First-principles data

Calculations on the (111) Ni8N surface (space group #225) (8.2 Å thick) with r2SCAN yield an average nearest-neighbor distance of 1.992 Å, a film thickness measured between the outermost atomic centers of 6.160 Å and a minimum atomic pair distance r_min of 1.832 Å. Calculations on Bi2Si3O9 (space group #176) with vdW-DF-C09 (remark: doubtful: it includes the strain energy of another functional's geometry) yield a ΔHf of -2.27 eV atom⁻¹.